Computed values

TlIn4Br3I2 (C2/m, No. 12) by r2SCAN+SOC (remark: doubtful: it includes the strain energy of another functional's geometry) -> mixing energy relative to Tl5Br3I2 and In5Br3I2 in the C2/m structure -1.375 meV atom⁻¹